1. the reaction Ru(dmpd)2* → Ru(CH3C(CH)CHC(CH2)CH3)(dmpd)* + H* on Ru(10-15) precovered with 1.2 dmpd per nm², 1.69 nm² cell, dmpd: 2,4-dimethylpentadienyl: r2SCAN+rVV10//rev-vdW-DF2 (remark: the same calculation in rev-vdW-DF2 missed its lab check on clean surfaces' barriers) apparent activation energy relative to the gas-phase reactant -3.39 eV, transition-state destabilization relative to the clean surface, both energies referenced to the gas (positive = less stable) 1.91 eV